| crystal | symmetry | functional | heat of formation [eV atom⁻¹] |
|---|---|---|---|
| Sr3ZrSe5 | C2/c | r2SCAN meta-GGA | -2.05 |
| GeAs2Se5 | P1 | r2SCAN+rVV10 | -0.16 |
| MnTa2Mg | P4/mmm | r2SCAN meta-GGA | 0.21 |
| TaTiO3F3 | R3 | r2SCAN meta-GGA | -3.42 |